Formula & Case & Method & Remark & ¹⁷O quadrupolar coupling constant C_Q [MHz] & Quadrupolar asymmetry parameter η$_Q$ \\
\hline
amorphous form of InGaZnO$_4$ & O atom (bonded to 2 In and 1 Ga; 3.57 Å from the defect) at an O vacancy (charge 0; the missing O was bonded to 2 In and 1 Ga; nearest metals Ga at 1.7 Å, In at 1.9 Å, In at 2.7 Å, In at 3.5 Å and In at 3.6 Å) & r²SCAN & such values missed their lab check; a learned potential made the glass & 5.36 & 0.28 \\